## Nb<sub>2</sub>Cu (P2<sub>1</sub>/m), at the lattice parameters of V<sub>2</sub>Cu
PET-MAD-S 1.6 (machine-learned potential) results
minimum optical phonon frequency ω<sub>min</sub> at the Γ point (imaginary modes negative): 115.8 cm⁻¹

## L12 Pt3In (Pm-3m)
HSE06 hybrid DFT results
minimum optical phonon frequency ω<sub>min</sub> at the Γ point (imaginary modes negative): 105.2 cm⁻¹

## AuS2Cl (C2221), on the lattice of AuS2Br
HSE06+D3 results
minimum optical phonon frequency ω<sub>min</sub> at the Γ point (imaginary modes negative): 39.92 cm⁻¹

## H<sub>6</sub>O<sub>2</sub>ICl (R3m), -1% equibiaxial strain in (0001)
optB88-vdW results
remark: doubtful: it relaxed to a cell whose proportions differ from the given one's by over 8%
minimum optical phonon frequency ω<sub>min</sub> at the Γ point (imaginary modes negative): 87.37 cm⁻¹

## Sc<sub>2</sub>Te<sub>2</sub>Se (Cc), under +1.5% shear between [010] and [001]
r2SCAN meta-GGA results
minimum optical phonon frequency ω<sub>min</sub> at the Γ point (imaginary modes negative): 60.06 cm⁻¹

## Sr<sub>4</sub>PbS<sub>5</sub> (I4/mmm)
r2SCAN meta-GGA results
minimum optical phonon frequency ω<sub>min</sub> at the Γ point (imaginary modes negative): 10.97 cm⁻¹

## ScZrRh<sub>2</sub> (Fm-3m)
SevenNet-l3i5 (machine-learned potential) results
minimum optical phonon frequency ω<sub>min</sub> at the Γ point (imaginary modes negative): 46.28 cm⁻¹

## TiNiGe (Pnma), +0.75% equibiaxial strain in (001)
r2SCAN meta-GGA results
minimum optical phonon frequency ω<sub>min</sub> at the Γ point (imaginary modes negative): 107.7 cm⁻¹